Computed values

1. orthorhombic YbNiGa (Pnma): PET-OMat-S (machine-learned potential) volume 17.2 Å³/atom
2. YNi4Ge (Cmmm): PET-OMat-S (machine-learned potential) volume 14.0 Å³/atom
3. NbMo2 (I4/mmm): PBEsol volume 16.0 Å³/atom
4. monoclinic Fe5O8 (C2/m): MACE-MPA-0 (machine-learned potential) volume 11.1 Å³/atom
5. monoclinic SbP5 (P21/m): r2SCAN volume 21.5 Å³/atom
6. monoclinic ordered Cu2ZnSnSe1.5S0.5Te2 (Cm): r2SCAN volume 25.4 Å³/atom
7. Sc2CdS4 (Fd-3m): r2SCAN volume 22.4 Å³/atom
8. Ruddlesden-Popper Sr2SnO4 (I4/mmm): r2SCAN volume 14.9 Å³/atom
9. CsCl-type rhodium aluminide: rVV10 volume 13.8 Å³/atom
10. orthorhombic La2PtN2 (Fmmm): SevenNet-l3i5 (machine-learned potential) volume 18.3 Å³/atom
11. trigonal PtTiAl3 (P3m1): PBEsol volume 17.0 Å³/atom
12. monoclinic PtNi2Ag3O6 (C2/m): r2SCAN volume 12.2 Å³/atom
13. monoclinic Cs3BAs2 (C2/c): HSE06 volume 40.1 Å³/atom
14. rhombohedral Sn3Se4 (R-3m): rVV10 volume 28.0 Å³/atom
15. V3Al (Fm-3m): PBEsol volume 13.5 Å³/atom
16. monoclinic V10CuAu (C2/m): r2SCAN volume 13.4 Å³/atom